First-principles data

| Crystal | Space group | System | Theory | Remark | Result |
|---|---|---|---|---|---|
| Nb₄NiSi | P4/mcc, no. 124 | (100) face, spin-unpolarized | r2SCAN meta-GGA | - | work function φ 4.09 eV |
| Ba₃TaAs₃O | Pnma, no. 62 | - | r2SCAN+rVV10 | - | computed bandgap 1.33 eV |
| NaCuO2 | C2/m | - | r2SCAN+U | - | calculated density 4.34 g/cm³; E_hull (compound itself excluded from the hull) -62 meV/atom |
| Sn2SeS | P21/c | temperature: 300 | Boltzmann equation in r2SCAN+rVV10 | - | direction-averaged lattice contribution to the thermal conductivity at 300 K from Boltzmann transport theory at the r2SCAN level 1.60 W/m-K; worst-direction phonon thermal conductivity k_ph at 300 K (Boltzmann transport, r2SCAN) 1.09 W/m-K; lattice thermal conductivity anisotropy ratio κ_max/κ_min at 300 K (BTE, r2SCAN) 2.18; r2SCAN Boltzmann-equation mean phonon linewidth relative to frequency at 300 K 2.00 %; r2SCAN BTE coherent share of κ_lat at 300 K 8.00 % |
| Hg₂InBi₅ | Cm, no. 8 | - | r2SCAN+rVV10, with independent particles | - | Im(ñ) of the film at 193 nm 1.87; thin-film refractive index (n) at λ = 193 nm 0.60; film thickness required to reach an optical density of 3 at 193 nm 62 nm |
| ZnAlSbTe | R3m, no. 160 | - | a thermal average over PBEsol's bands (fitted to HSE06's, with spin-orbit coupling) | - | HSE06 conductivity effective mass of electrons 0.180 m0 |
| Fe₁₃Co₃ | P4/mmm, no. 123 | - | r2SCAN+DMFT at 600 K with a fixed double counting | - | visible light transmittance of a 10 nm metal film (DMFT) 18 %; E_g from paramagnetic DMFT optics 0.0 eV; optical spectral weight ratio SW_DMFT/SW_band (0.5 eV cutoff) 62 %; DMFT absorption coefficient at 5000 nm 39.2 per μm; R(5000 nm) from DMFT 88 %; share of incident solar energy absorbed by a flat surface in DMFT 28.2 % |
| SrCaZn | P4/nmm, no. 129 | - | phonons alone in r2SCAN, at 300 K | - | conduction-electron mean free path at 300 K calculated with r2SCAN plus any correction for spin-orbit interaction 7.7 nm; ρ_ph(300 K) from r2SCAN with any SOC correction 25.63 micro-ohm cm |
| Y4BiS2 | Cmcm | (012) surface | r2SCAN meta-GGA | - | work function φ 3.50 eV |
| LaSm2Co | Pnma | - | r2SCAN meta-GGA | - | cell volume per atom 28.0 A^3/atom |
| LaNi5Ge2 | Immm | (112) surface, no spin | r2SCAN meta-GGA | - | γ_surf 1.56 J/m2 |
| YNiGa₄ | Cmcm, no. 63 | - | phonons alone in r2SCAN, at 300 K | - | conduction-electron mean free path at 300 K calculated with r2SCAN plus any correction for spin-orbit interaction 7.8 nm; resistivity due to electron-phonon scattering at 300 K 21.82 micro-ohm cm |
| BaGa₂Sb₂O₇ | C2, no. 5 | - | r2SCAN+rVV10 | - | compression modulus 34 GPa |
| Er₉Fe₁₀Ge₁₀ | Immm, no. 71 | - | r2SCAN meta-GGA | 4f levels left out | computed bandgap 0.00 eV |
| K₂TiO₃ | Cmcm, no. 63 | - | r2SCAN+U | - | computed bandgap 4.15 eV |
| ZnSnSbP | Cc, no. 9 | - | r2SCAN+rVV10 | - | cell volume per atom 26.4 A^3/atom |